N on O's site near the interface of amorphous HfO2 on amorphous InGaZn4O7, 2.8 Å into the amorphous HfO2 from interface 2, at a site bonded to 3 Hf + 1 Zn; r2SCAN meta-GGA (remark: one site in one model; shallow levels aren't counted; includes a wider rearrangement of the stack; a more oxidized form may be more stable); stable charge with the Fermi level at the VBM of amorphous InGaZn4O7 5 e; stable charge with the Fermi level at the CBM of amorphous InGaZn4O7 -1 e